compound  case  theory  remark  ΔE relative to the polar Pca2_1 phase [meV per formula unit]
tetragonal P42/nmc HfO2 with Si and Sn substituting 6.25% and 6.25% of the cations, respectively  stress-free, Hf28Si2Sn2O64 SQS supercell, one configuration  DFT-LDA  the same calculation in r2SCAN+rVV10 missed its lab check; the polar phase is strongly distorted; the tetragonal cell is distorted, and is tetragonal only on average  -31.3
P21/c monoclinic phase of Hf0.5Zr0.5O2 with Ba dopants on 6.25% of cation sites and Ta co-dopants on 12.5%  stress-free, Hf13Zr13Ta4Ba2O64 SQS supercell, one configuration  HSE06 on r2SCAN+rVV10 geometries  not checked against measurements; the monoclinic phase is strongly distorted  -83.6
antipolar orthorhombic (Pbca) Hf0.5Zr0.5O2 with La on 6.25% of the cation sites, compensating vacancies on 1.56% of the O sites and uncompensated vacancies on 1.56% of the O sites  stress-free, one quasi-random Hf15Zr15La2O62 cell  DFT-LDA  not checked against measurements  -9.3
monoclinic (P21/c) Hf0.5Zr0.5O2 with Sc on 6.25% of the cation sites and W on 3.12% of the cation sites  stress-free, one quasi-random Zr15Hf14Sc2WO64 cell  DFT-LDA  not checked against measurements  -43.1
aluminum and vanadium co-doped ZrO2, antipolar orthorhombic phase (Pbca), at 3.12% and 3.12% of cation sites, respectively  stress-free, Zr30AlVO64 SQS supercell, one configuration  DFT-LDA  not checked against measurements  -6.4
t-phase (P42/nmc) ZrO2 with La and Sc dopants on 3.12% and 3.12% of the cation sites and compensating vacancies on 1.56% of the O sublattice  stress-free, Zr30LaScO63 SQS supercell, one configuration  HSE06 on r2SCAN+rVV10 geometries  the same calculation in r2SCAN+rVV10 missed its lab check  9.2
O-deficient Sc-doped monoclinic ZrO2 (P21/c), 6.25% of cations replaced by Sc, 1.56% of O sites vacant to balance the dopant and 3.12% more vacant and uncompensated  stress-free, Zr30Sc2O61 SQS supercell, one configuration  DFT (PBEsol)  not checked against measurements  -42.1
yttrium and vanadium co-doped ZrO2, antipolar orthorhombic phase (Pbca), at 3.12% and 3.12% of cation sites, respectively  stress-free, Zr30YVO64 SQS supercell, one configuration  r2SCAN+rVV10  not checked against measurements  -5.7